Calculations on InFeTa2O8 (Cm) with PBEsol yield a volume of 13.6 Å³ per atom.